We ran r2SCAN+rVV10 on Cd₃HgS₂Te₂ (R3m, #160) (remark: doubtful: the gap is so narrow that the bands may be crossed or inverted) and found that its calculated band gap is 0.05 eV.
We ran DFT-r2SCAN on HgSbAs (P3m1) and found that its average volume per atom is 27.2 A^3/atom.
We ran DFT-HSE06 on HfCrC (P3m1) and found that its elastic tensor component C44 is -5.68 GPa and its largest single-site spin moment (m_max) is 2.466 μB.
We ran PET-OMAD-S+D3(BJ) (machine-learned potential) on Cs₂TeBr₄I₂ (C2/m, #12) and found that its lowest q = 0 optical phonon frequency ν_opt (minus sign if imaginary) is 19.46 cm-1.
We ran DFT-r2SCAN on Pd₃O₈ (palladium oxide) (R3̄, #148) (at the lattice parameters of Ni₃O₈) and found that its N(E) within ~0.4 eV of E_F is 0.465 states/eV per atom.
We ran DFT-r2SCAN on MgZnO2 (R3m) (at 4 GPa) and found that its total (electronic + ionic) dielectric constant is 6.8.
When the Ni-In-Sn compound Ni₃InSn₂ (P6/mmm, #191) is calculated with SevenNet-l3i5 (machine-learned potential) (remark: without LO-TO splitting), the top zone-centre optical mode is 229 cm-1.
When the Mn-Bi compound Mn₂Bi (P4/nmm, #129) is calculated with DFT-r2SCAN (remark: not the ground state), the crystal density is 8.721 g cm⁻³ and the unit cell dimension a is 4.135 Å.